We ran DFT (PBEsol) on ε-Ti2N (uniaxially strained by +2.4% along [110]) and found that its resistivity at 300 K is 23.8 μΩ cm.
We ran GW (G₀W₀@PBE) on KSnP in P6_3mc, no. 186 (using the KSnAs cell parameters) and found that its calculated band gap is 0.85 eV.
We ran DFT (PBEsol) on sulvanite Cu3NbSe4 in P-43m (remark: without LO-TO splitting) and found that its highest zone-center phonon frequency is 315 cm⁻¹.
We ran PET-OMAD-S (machine-learned potential) on CuAu-ordered InGaSb2 in P-4m2, no. 115 and found that its shear modulus (Hill average) is 22.69 GPa, its Young's modulus (Hill average) is 57.79 GPa, its highest zone-centre vibration of the computed cell is 198.9 cm⁻¹, its energy of mixing from GaSb and InSb in the F-43m structure is 14.01 meV/atom, its Poisson's ratio (Hill average) is 0.273 and its longitudinal speed of sound in a polycrystal is 3.592 km/s.